NH2 adsorbed on α-cristobalite SiO2(101) with 4.9 NH2 per nm², coverage 0.61 per nm², intact; r²SCAN+rVV10 (remark: the surface is metastable, as it has a lower form); substrate deformation energy E_def,sub: 0.05 eV; molecular deformation energy on adsorption: 0.00 eV; ΔE_int of the deformed adsorbate and slab: -0.48 eV; E_ads,nl (nonlocal dispersion part of the adsorption energy): -0.10 eV; ΔZPE_ads: 0.07 eV; highest-frequency harmonic mode of the adsorbate: 3426 cm-1
N2H4(ads) on surface-fluorinated monoclinic-phase ZrO2(-111) with 18.0 F per 100 Å², molecular adsorption, coverage 0.75 nm⁻²; r²SCAN+rVV10 (remark: the surface is metastable, as it has a lower form; a bond of the surface opens); substrate deformation energy E_def,sub: 0.56 eV; molecular deformation energy on adsorption: 0.16 eV; ΔE_int of the deformed adsorbate and slab: -2.24 eV; E_ads,nl (nonlocal dispersion part of the adsorption energy): -0.25 eV; ΔZPE_ads: 0.11 eV; highest-frequency harmonic mode of the adsorbate: 3549 cm-1
EtOH adsorbed on AlN(10-10), with one NH2 on each top Al and one H on each top N, molecular adsorption, coverage 1.08 nm⁻²; r²SCAN+rVV10; substrate deformation energy E_def,sub: 0.22 eV; molecular deformation energy on adsorption: 0.07 eV; ΔE_int of the deformed adsorbate and slab: -0.94 eV; E_ads,nl (nonlocal dispersion part of the adsorption energy): -0.21 eV
ZrCp(NMe2)3 adsorbed on hydroxylated β-Ga2O3(010), with 5.8 terminal OH and 5.8 bridging OH per nm², coverage 0.73 per nm², intact; r²SCAN+rVV10; substrate deformation energy E_def,sub: 0.15 eV; molecular deformation energy on adsorption: 0.13 eV; ΔE_int of the deformed adsorbate and slab: -1.54 eV; E_ads,nl (nonlocal dispersion part of the adsorption energy): -0.70 eV
N2 adsorbed on the clean Ta(110) surface, molecular adsorption, coverage 0.81 nm⁻²; r²SCAN+rVV10; substrate deformation energy E_def,sub: 0.24 eV; molecular deformation energy on adsorption: 2.74 eV; ΔE_int of the deformed adsorbate and slab: -6.52 eV; E_ads,nl (nonlocal dispersion part of the adsorption energy): -0.20 eV; ΔZPE_ads: 0.05 eV; highest-frequency harmonic mode of the adsorbate: 1100 cm-1
RuO4 on clean GaAs(110), molecular adsorption, coverage 0.74 nm⁻²; r²SCAN+rVV10 (remark: partly dissociated, with a bond stretched by over 18%; a bond of the surface opens); substrate deformation energy E_def,sub: 2.35 eV; molecular deformation energy on adsorption: 5.06 eV; ΔE_int of the deformed adsorbate and slab: -10.05 eV; E_ads,nl (nonlocal dispersion part of the adsorption energy): -0.40 eV; ΔZPE_ads: 0.01 eV; highest-frequency harmonic mode of the adsorbate: 995 cm-1
NO on Si0.5Ge0.5(100) with Si–OH and Ge–H on every dimer, arranged on alternate sides of the row, molecular adsorption, coverage 0.82 nm⁻²; r²SCAN+rVV10 (remark: one random arrangement of the alloy; at best metastable, as a reacted form is lower in r2SCAN+rVV10); substrate deformation energy E_def,sub: 0.02 eV; molecular deformation energy on adsorption: 0.01 eV; ΔE_int of the deformed adsorbate and slab: -0.29 eV; E_ads,nl (nonlocal dispersion part of the adsorption energy): -0.15 eV; ΔZPE_ads: 0.02 eV; highest-frequency harmonic mode of the adsorbate: 1797 cm-1
CoCp(CO)2 adsorbed on Si(110), with one H on each top Si atom, coverage 0.80 per nm², intact; r²SCAN+rVV10; substrate deformation energy E_def,sub: 0.00 eV; molecular deformation energy on adsorption: 0.00 eV; ΔE_int of the deformed adsorbate and slab: -0.41 eV; E_ads,nl (nonlocal dispersion part of the adsorption energy): -0.30 eV